Simulation summary

[DFT-r2SCAN] InTa3C (Cmcm): lowest optical phonon at the zone centre (negative if imaginary) = 67.28 cm⁻¹
[DFT-PBEsol] OsTiTe (F-43m): shear modulus (Hill average) = 63.91 GPa, Young's modulus (Hill average) = 171.0 GPa, elastic constant C11 = 258.3 GPa, elastic constant C12 = 133.8 GPa, elastic constant C44 = 65.03 GPa
[PET-MAD-S 1.6 (machine-learned potential)] stannite-type CdCu2SiTe4, -3% uniaxial deformation along [100], cell otherwise fixed (remark: without LO-TO splitting): highest zone-center phonon frequency = 359 cm⁻¹
[r2SCAN+D3(BJ)-ATM] ordered In0.25Al0.75P0.25As0.75 (Pmm2), -3% axial strain in the [010] direction: lowest optical phonon at the zone centre (negative if imaginary) = 59.05 cm⁻¹, mean electronic relative permittivity = 8.630, long-wavelength refractive index (mean over directions) = 2.938
[DFT-HSE06] CuMoTiHf (F-43m): density of states within about 0.2 eV of the Fermi level = 0.617 states/eV per atom, mean Fermi velocity = 4.218 10⁵ m/s, shear modulus (Hill average) = 61.59 GPa, Young's modulus (Hill average) = 163.4 GPa, elastic constant C11 = 228.8 GPa, elastic constant C12 = 121.5 GPa
[rVV10] NOClF4 (I4cm), 4.5 GPa (remark: without LO-TO splitting): highest zone-center phonon frequency = 2157 cm⁻¹
[r2SCAN-L] NbHf3C4 (Pmmm): volume = 12.1 Å³ per atom
[DFT-r2SCAN] V3GaO8 (Cm), -2.4% uniaxial strain along [010]: net magnetic moment = 0.17 μB per atom
[MACE-MPA-0 (machine-learned potential)] NiPtY2 (P4/mmm): bulk modulus = 89 GPa
[PET-OMat-S (machine-learned potential)] In2AsN (P4/mmm), 2 GPa: volume = 18.5 Å³ per atom
[DFT-PBEsol] Ru2Al3 (I4/mmm), +1.12% shear strain between [100] and [001]: lowest optical phonon at the zone centre (negative if imaginary) = 144.7 cm⁻¹
[r2SCAN+D3(BJ)] ordered HfS0.5SeTe0.5 (P3m1), -0.75% axial strain in the [11-20] direction: lowest optical phonon at the zone centre (negative if imaginary) = 20.25 cm⁻¹